Calculated properties

Zn3InAlSe6 (R3), +3% biaxial strain in the (0001) plane, other dimensions held by DFT (r2SCAN) -> lowest photon energy hν with α ≥ 10 μm⁻¹ 3.114 eV, spectral reflectance at 589 nm 22.00 %, n at 589 nm 2.759, extinction coefficient k at 589 nm 0.138, n at 193 nm 2.323, extinction coefficient k at 193 nm 1.993